{"compound": "amorphous InGaZnO4 of low density (5.53 g/cm³)", "system": "In atom (neighbours O at 2.17, 2.17, 2.20, 2.22, 2.29 and 2.31 Å; nearest metal Zn at 3.04 Å; 4.66 Å from the defect) at an O vacancy (charge +1; the missing O was bonded to 1 Ga and 2 Zn; nearest metals Ga at 1.6 Å, Zn at 1.9 Å, Ga at 3.0 Å, Zn at 3.2 Å and Ga at 3.7 Å)", "method": "LAK on r²SCAN geometries", "remark": "a learned potential made the glass; this form is never the stable one in HSE06", "Ns↑ − Ns↓ in the atom's PAW sphere [electrons]": 0.001, "p-electron spin moment of the atom within its PAW sphere [electrons]": 0.000, "d-orbital spin population in the atom's PAW sphere [electrons]": 0.000}
{"compound": "clean (110) surface of NiAl", "system": "Cl atom (bonded to Al) of intact adsorbed AlCl3, coverage 1.08 per nm²", "method": "r²SCAN on r²SCAN+rVV10 geometries", "ground-state q_Bader(Cl) [e]": -0.81, "Bader charge on core-ionised Cl, counting the hole's positive charge [e]": -0.04, "number of electrons gained by the adsorbate on core-hole formation from Bader analysis, which overestimates the charge transfer": 0.48}
{"compound": "(2×1)-reconstructed Si(100) with one H on every dimer atom after H→Cl exchange of 3.4 per nm²", "system": "removal of one surface atom as SiCl2(g), 1.18 nm² cell", "method": "rev-vdW-DF2//r²SCAN+rVV10", "remark": "not checked against measurements; an upper bound", "ΔE_removal at the most favorable site found, with any ligands drawn from the surface [eV]": 4.99}
{"compound": "α-PdCl2(110)", "system": "reaction Pd* + NH3(g) → Pd(NH3)* at a top Pd atom (originally bonded to 4 Cl), 1.55 nm² cell", "method": "rev-vdW-DF2//r²SCAN+rVV10", "remark": "not checked against measurements", "reaction energy for uptake of the ligand [eV]": -0.52}
{"compound": "hydroxylated monoclinic ZrO2(-111), with 4.5 bridging OH per nm²", "system": "surface Zr atom (bonded to 6 O, and to O of the adsorbate; 1.6 Å below the adsorbate-free surface's top heavy atom; one of 2 alike) beside the adsorbed product of the step O-H* + MoO2Cl2 → O-MoO2Cl* + HCl, coverage 0.75 per nm²", "method": "PBEsol ΔSCF on r²SCAN+rVV10 geometries", "remark": "its lab check passed, but had no case like this; its calibration, in a metal, may not carry over; the product may have lower forms; less sure for a transition metal in a compound", "Zr 3d5/2 BE (vs. E_vac of the adsorbate-free surface, one-point calibration to experiment) [eV]": 185.83}
{"compound": "Si28B6P4O75 glass (a borophosphosilicate with Si, B and P in the atomic proportions 14:3:2)", "system": "one N2 molecule, at one cell's lowest site, centred 2.82 Å from the nearest atom of the undisturbed glass, closest contact N to O 2.91 Å, at rest", "method": "r²SCAN+rVV10", "remark": "the glass is a bond-switching model", "ω_harm of the guest (highest mode, fixed host) [cm-1]": 2500, "2nd highest harmonic normal-mode frequency of the gas species with the glass network fixed [cm-1]": 150, "3rd highest harmonic frequency of the guest (host atoms fixed) [cm-1]": 110, "guest harm. vib. freq. (4th highest, glass fixed) [cm-1]": 100, "guest harm. vib. freq. (5th highest, glass fixed) [cm-1]": 70, "guest harm. vib. freq. (6th highest, glass fixed) [cm-1]": 60}
{"compound": "reaction SiHBrI(g) + e⁻ → SiHI⁺(g) + Br(g) + 2e⁻", "method": "r²SCAN-D4//ωB97X-D3(BJ)", "remark": "not checked against measurements", "thermodynamic energy threshold E_thr at 0 K [eV]": 11.51}
{"compound": "monoclinic (P21/c) ZrO2 with Sc on 6.25% of the cation sites and compensating vacancies on 1.56% of the O sites", "system": "clamped to the polar phase's (001) plane at +2% biaxial strain, in its own lowest orientation, one quasi-random Zr30Sc2O63 cell", "method": "DFT-LDA", "remark": "not checked against measurements", "computed E_gap (counting any defect levels) [eV]": 3.36}
{"compound": "ferroelectric orthorhombic (Pca2_1) HfO2 with 3.12% uncompensated oxygen vacancies (per O site)", "system": "clamped to the polar phase's (111) plane at -2% biaxial strain, in its own lowest orientation, Hf32O62 cell", "method": "r²SCAN+rVV10", "remark": "not checked against measurements", "minimum pseudocubic lattice parameter [Å]": 4.979, "intermediate pseudocubic lattice constant [Å]": 4.987, "max(apc, bpc, cpc) [Å]": 5.181}
{"compound": "CO2* dissociation to CO* + O* on O/Ir(111) with an initial coverage of 9.7 O atoms/nm²", "system": "1.03 nm² cell", "method": "harmonic transition-state theory on RPBE//rev-vdW-DF2", "remark": "the layer rearranges into a higher form than its reference, and a lower one may exist; the search may have missed a lower arrangement of the layer; the reactant is unbound in this method, so this means little", "lg(k_fwd/s⁻¹) at 200 °C": -15.1, "lg(k_fwd/s⁻¹) at 300 °C": -10.6, "lg(k_fwd/s⁻¹) at 400 °C": -7.5}
{"compound": "amorphous In-Ga-Zn oxide (In:Ga:Zn = 1:1:4)", "system": "O atom (neighbours Zn at 1.95 Å (which has 4 O), Zn at 1.98 Å (5 O), Zn at 2.03 Å (5 O), Zn at 2.12 Å (4 O); 2.5 Å from the defect) at interstitial H (charge 0; as H on metal; nearest metals Zn at 1.7 Å, Zn at 2.0 Å, Zn at 3.0 Å, Zn at 3.2 Å and In at 3.3 Å)", "method": "LAK on r²SCAN geometries", "remark": "a learned potential made the glass; the structure isn't a minimum in HSE06; this form is never the stable one in HSE06", "Ns↑ − Ns↓ in the atom's PAW sphere [electrons]": 0.005, "p-electron spin moment of the atom within its PAW sphere [electrons]": 0.154}
{"compound": "Pd5AlI2", "space_group": "No. 139", "system": "r2SCAN structure", "method": "r2SCAN meta-GGA", "remark": "without dispersion, so weakly bound layers or chains may lie too far apart", "average carrier speed at the Fermi level [×10⁵ m/s]": 4.24}